Computed values

| Compound | Space group | Case | Method | Remark | Result |
|---|---|---|---|---|---|
| C | Fd-3m | Mg on C's site next to O on C's site, charge +2, spin 1, about C3v symmetry, nucleus: C with 4 C at 1.48 to 1.55 Å, 1.48 Å from the atom with the most spin, mean of 3 alike | DD-PBE0 on HSE06 geometries | - | A_iso(¹³C) -6.96 MHz; dipolar part of the ¹³C hyperfine interaction, (A∥ − A_iso)/2 1.10 MHz; net spin within the atom's Voronoi cell 0.005 electrons |
| 4H-SiC | P63mc | Al on Si's site next to C on Si's site, 4H polytype, charge 0, spin 1/2, on the quasi-cubic site of Si and the quasi-cubic site of Si, about C1 symmetry, nucleus: C with 1 C at 1.59 Å, 2 Si at 1.94 Å and 1 Al at 2.16 Å, with the most spin | r²SCAN on HSE06 geometries | in a test radical the isotropic part was over 25% off the all-electron value | A_iso(¹³C) 53.7 MHz; dipolar part of the ¹³C hyperfine interaction, (A∥ − A_iso)/2 31.9 MHz |